{"formula": "Sr3TeO6", "sg": "P2_1/c, monoclinic", "xc": "r²SCAN", "calculated density [g cm⁻³]": 5.42, "energy relative to competing phases [meV atom⁻¹]": 6, "crystal binding energy relative to isolated atoms [eV per atom]": 5.02}
{"formula": "MnFe2B4", "sg": "Immm, orthorhombic", "xc": "r²SCAN", "calculated density [g cm⁻³]": 6.28, "energy relative to competing phases [meV atom⁻¹]": 31, "crystal binding energy relative to isolated atoms [eV per atom]": 5.61, "D(EF) [per eV per atom]": 0.26}
{"formula": "Pt2CdSb", "sg": "Fm-3m, cubic", "xc": "r²SCAN+rVV10", "calculated density [g cm⁻³]": 14.41, "energy relative to competing phases [meV atom⁻¹]": 209, "crystal binding energy relative to isolated atoms [eV per atom]": 4.26, "D(EF) [per eV per atom]": 0.25}
{"formula": "Ba24HoSc23O60", "sg": "Pm", "xc": "r²SCAN", "calculated density [g cm⁻³]": 5.33, "energy relative to competing phases [meV atom⁻¹]": 21}
{"formula": "Ti6ON2", "sg": "P-31m, trigonal", "xc": "r²SCAN", "calculated density [g cm⁻³]": 4.99, "energy relative to competing phases [meV atom⁻¹]": 15, "crystal binding energy relative to isolated atoms [eV per atom]": 6.12, "D(EF) [per eV per atom]": 0.67}
{"formula": "wolframite-type ScTaO4", "xc": "r²SCAN", "calculated density [g cm⁻³]": 6.89, "energy relative to competing phases [meV atom⁻¹]": -71, "crystal binding energy relative to isolated atoms [eV per atom]": 7.37}
{"formula": "Ba8Sr23MgO32", "sg": "Pmmm, orthorhombic", "xc": "PBE0", "calculated density [g cm⁻³]": 5.25, "energy relative to competing phases [meV atom⁻¹]": 71}
{"formula": "A15 V3Pd", "sg": "Pm-3n, cubic", "xc": "r²SCAN", "calculated density [g cm⁻³]": 7.79, "energy relative to competing phases [meV atom⁻¹]": 2, "crystal binding energy relative to isolated atoms [eV per atom]": 4.67, "D(EF) [per eV per atom]": 0.86}